Calculated properties

Q: What does PBEsol give for the band of the O-H stretch of hydrogen-bonded OH bonded to Si (one mode per cell) at the reacting site after the step O-MoCl3(OH)* + H2O → O-MoCl2(OH)2* + HCl (earlier: MoCl5 binds at O-H and loses Cl as HCl, then H2O replaces the grafted group's Cl with OH, releasing HCl) on alpha-cristobalite SiO2 (101) surface carrying 4.9 × 10¹⁴ single silanols/cm² (1.6 nm² cell) (remark: such values missed their lab check in r2SCAN+rVV10; the product may have lower forms)?
A: The harmonic wavenumber is 3315 cm-1.

Task: estimate the G0W0@ωB97X-D3(BJ)//ωB97X-D3(BJ) result for gaseous InCl2(NEtMe) (name: dichloro(ethylmethylamido)indium) (remark: not checked against measurements).
Answer: binding energy of occupied level 14 (counted from the highest, with levels of like energy grouped) 16.3 eV, binding energy of occupied level 15 (counted from the highest, with levels of like energy grouped) 19.8 eV, binding energy of occupied level 16 (counted from the highest, with levels of like energy grouped) 21.7 eV, binding energy of occupied level 17 (counted from the highest, with levels of like energy grouped) 23.7 eV, binding energy of occupied level 18 (counted from the highest, with levels of like energy grouped) 24.3 eV and binding energy of occupied level 19 (counted from the highest, with levels of like energy grouped) 24.4 eV

Task: estimate the DD-PBE0 on HSE06 geometries result for the Ta_{Hf}–N_{O} pair in m-hafnium dioxide (charge -1, spin 1/2, on the O site with 4 Hf at a mean 2.20 Å, about C1 symmetry, nucleus: O with 3 Hf at 2.14 to 2.22 Å and 1 Ta at 2.18 Å, 2.18 Å from the atom with the most spin).
Answer: isotropic ¹⁷O hyperfine coupling a 0.63 MHz, axial ¹⁷O hyperfine coupling b (A∥ = a + 2b) -5.27 MHz, quadrupole coupling eQVzz/h of ¹⁷O -1.39 MHz and net spin on the atom (in its Voronoi cell) 0.051 electrons

Task: estimate the rev-vdW-DF2 result for an adatom of Ni on free-standing monolayer MoS2 (2H) under 2% biaxial compression.
Answer: most stable charge with Fermi level in mid gap 0.00 e

Task: estimate the RPBE result for B diffusion along the Cu(111)/Ta-terminated WC-type TaN(0001) coincidence interface (matched at 4:3 surface cells, rotated by 30°, TaN strained by -0.6% and -0.6%) (remark: the same calculation in r2SCAN missed its lab check; an idealized interface; may depend on the cell's width).
Answer: activation energy including any defect formation (along [-101]) 0.29 eV, activation energy including any defect formation (along [1-21]) 0.29 eV, activation energy in the easiest direction minus the bulk's -0.59 eV and activation energy in the easiest direction minus the bulk's, plus the segregation energy -2.02 eV

Q: What does PBEsol give for a Mo_{Al} center in cubic aluminium antimonide (charge +1, 2 unpaired electrons)?
A: The distance from Mo to Sb (the 4 nearest Sb) is 2.64 Å and the stretching force constant between Mo and Sb (the 4 nearest Sb) is 7.6 eV/Å².

Task: estimate the PBEsol on r2SCAN geometries result for an extra nickel atom in fluorosilicate glass (SiOF) with F content of 7% (charge 0, mean over cells' lowest sites) (remark: not checked against measurements; the glass is a bond-switching model).
Answer: solution energy (against bulk Ni) 3.46 eV and solution energy (against a free Ni atom) -2.00 eV

Q: What does HSE06 give for an Au_{i} center in wurtzite indium(III) nitride (P6_3mc, hexagonal) (remark: a lower state may be missing; a further charge may be stable; this method missed its lab check)?
A: The highest stable charge is 1 e and the lowest stable charge is 0.00 e.

Q: What does LAK on r2SCAN geometries give for an In atom (bonded to 6 O; 2.93 Å from the defect) at interstitial H (charge +1; as a hydroxyl; nearest metals In at 2.6 Å, In at 2.7 Å, In at 2.7 Å, In at 2.9 Å and In at 2.9 Å) in In2O3 (amorphous) (remark: such values missed their lab check, which had only other elements; a learned potential made the glass)?
A: The quadrupole coupling C_Q of ¹¹⁵In is -93 MHz.

Task: estimate the LDA on r2SCAN+rVV10 geometries result for (0001)-oriented wurtzite AlN between shorted (001)-oriented chromium electrodes (8 cation planes thick, bcc Cr strained to fit the film, abrupt single-domain model) (remark: not checked against measurements; sensitive to spin).
Answer: out-of-plane electric field in the film (negative if it opposes the polarization) 0.0 MV/cm

Q: What does RPBE on r2SCAN geometries give for amorphous TaC with one added B atom (relaxed from the largest voids, mean over sites) (remark: not checked against measurements; a learned potential made the glass; the glass settled further at some sites)?
A: The solution energy (against bulk B) is 0.19 eV.

Task: estimate the r2SCAN result for an O atom (bonded to 3 In; to 4 In without the defect; 3.59 Å from the defect) at interstitial H (charge -1; as a hydroxyl; nearest metals In at 2.6 Å, In at 2.7 Å, In at 2.7 Å, In at 3.0 Å and In at 3.1 Å) in amorphous In-Zn mixed oxide with a molar In-to-Zn ratio of 5:1 (remark: not checked against measurements; a learned potential made the glass; it may ionize in a larger cell; metals trap two of the electrons, and in HSE06 such forms are almost never as stable as charge +1; includes a lasting rearrangement of the glass; without the cell's charged background, about 0.2 eV higher per unit of positive charge; with the core hole its sign may differ).
Answer: initial-state O 1s binding-energy shift (relative to its element's mean in the defect-free film) -0.81 eV and initial-state O 1s binding-energy shift (relative to the same atom without the defect) -1.09 eV

Q: What does HSE06+D3(BJ) give for hydrogen interstitial near the h-BN–1L WSe2 interface (0.5 Å into the monolayer WSe2 from interface 2, bonded to 1 N at charge +1, bonded to 1 B at charge -1) (remark: one site in one model; this method missed its lab check)?
A: The isotropic W-183 hyperfine coupling of the atom with the most spin (charge state 0) is 31.7 MHz.

Q: What does LAK on r2SCAN geometries give for an O atom (bonded to 2 In and 1 Ga; 3.66 Å from the defect) at interstitial H (charge -1; as a hydroxyl; nearest metals Ga at 2.4 Å, Zn at 2.4 Å, In at 2.7 Å, Ga at 3.0 Å and Ga at 3.0 Å) in amorphous In-Ga-Zn oxide (In:Ga:Zn = 1:3:2) (remark: such values missed their lab check; a learned potential made the glass; metals trap two of the electrons, and in HSE06 such forms are almost never as stable as charge +1)?
A: The quadrupole coupling C_Q of ¹⁷O is 5.93 MHz.

Q: What does HSE06 give for an O vacancy in the near-interface region of the SiO2/4H-SiC stack with polar interfaces, model 3 (0.8 Å into the amorphous SiO2 from interface 1, the Si face, (0001), of 4H-SiC against SiO2, at a site bonded to 2 Si, Fermi level at the VBM of 4H-SiC, against O2 molecules) (remark: one site in one model; the carrier is trapped on other atoms nearby; not checked against measurements)?
A: The formation energy (charge -1) is 7.92 eV.

Task: estimate the rev-vdW-DF2 result for a MoSSe homobilayer with atomic sequence Se-Mo-S-S-Mo-Se from the bottom, on the sliding pathway from AbA BcB to AbA CaC (at +2% biaxial strain, sites lettered from the bottom, anions in capitals) (remark: not checked against measurements; sensitive to the choice of valence shells).
Answer: energy of a shear domain wall (Frenkel-Kontorova model) 0.921 eV/nm, energy of a tensile domain wall (Frenkel-Kontorova model) 1.486 eV/nm and width of a tensile domain wall (Frenkel-Kontorova model) 5.52 nm

Task: estimate the r2SCAN result for Bi migration by the vacancy mechanism in ZrN (Fm-3m) (on N's site, paired with a vacancy of N, rich limits set by the pure elements or spontaneous vacancies, ignoring other compounds) (remark: this method missed its lab check; diffusion in real samples may be far faster).
Answer: activation energy of diffusion with equilibrium vacancies (Zr-rich) 2.80 eV and activation energy of diffusion with equilibrium vacancies (N-rich) 5.01 eV

Task: estimate the r2SCAN ΔSCF on HSE06 geometries result for an O atom (bonded to 1 H at 0.96 Å, 1 Ga at 2.07 Å, 1 In at 2.21 Å and 1 Zn at 2.29 Å; bonded to the added H; 0.9 Å into the amorphous InGaZnO4 from the interface) at an O vacancy with added H (charge +3; 0.4 Å into the amorphous InGaZnO4 from the interface) in a stack of amorphous Al2O3 on amorphous InGaZnO4 (remark: atoms' shifts narrowly missed their lab check; one small model of the interface; includes a wider rearrangement of the stack; an unsure alignment; atoms move off their sites; the passivant doesn't stay bonded at the defect).
Answer: core-level O 1s binding-energy shift (relative to the mean line inside the amorphous InGaZnO4 without the defect) 2.24 eV

Task: estimate the r2SCAN result for a regular Si-Si bond with added 2 H near the interface of Si4O5N2 on Si(001) (0.1 Å into the amorphous Si4O5N2 from interface 2) (remark: one site in one model; this method missed its lab check).
Answer: Si-H bond length (charge state 0) 1.456 Å, harmonic Si-H stretch wavenumber (charge state 0) 2358 cm-1, anharmonic Si-H stretch wavenumber (charge state 0) 2292 cm-1, harmonic Si-D stretch wavenumber (charge state 0) 1696 cm-1 and anharmonic Si-D stretch wavenumber (charge state 0) 1662 cm-1

Task: estimate the PBEsol result for a monolayer of SnS-type PbSnSe2 whose upper sublayer holds Sn and Se and whose lower sublayer holds Pb and Se (in a form with no polar shift, on the polar form's lattice) (remark: not checked against measurements).
Answer: energy relative to the polar form 0.19 meV per 4-atom cell

Task: estimate the r2SCAN result for the O_{i}–Zr_{Y} pair in cubic yttrium(III) oxide (charge -2, C1 symmetry, local vibrational mode: the highest of 2, mainly a stretch of Zr-O).
Answer: share of the mode's kinetic energy (on the defect's O) 0.35, share of the mode's kinetic energy (on an O 2.54 Å from the defect's O) 0.23, share of the mode's kinetic energy (on an O 2.58 Å from the defect's O) 0.19, share of the mode's kinetic energy (on an O 2.51 Å from the defect's O) 0.06 and angle of the motion from a ⟨111⟩ direction (for the defect's O) 9 degrees

Q: What does rev-vdW-DF2 give for the reaction Si2Cl6* → 2 SiCl3* on Co/Si-terminated CoSi2(110) (remark: not checked against measurements)?
A: The reaction energy (each species adsorbed separately) is -1.60 eV.

Q: What does PBE0-D3(BJ) on r2SCAN+rVV10 geometries give for the reaction Si-N + CH3OH → Si-OCH3 + H-N of one molecule with one Si-N bond in amorphous SiBCN with 8% H (modelled as Si28B24N54C8H10) (at one 1.79 Å bond picked as typical, with the attacked Si bonded to 4 N, and the leaving N to 3 Si at angles of 114° and 132° to the bond) (remark: not checked against measurements; the glass is a bond-switching model; this glass's gap and easiest reactions may be those of defects)?
A: The energy of the molecule beside the bond before it reacts (relative to the free gas and the empty glass) is -0.67 eV.

Q: What does HISS give for interstitial H near the interface of amorphous Al2O3 on β-Ga2O3(-201) (4.7 Å into the amorphous Al2O3 from interface 1, bonded to 1 O at charge +1, bonded to 2 Al at charge -1) (remark: one site in one model; a metastable level in HSE06; the same calculation in HSE06 missed its lab check)?
A: The transition level above valence band of β-Ga2O3 (0/-1) is 4.07 eV.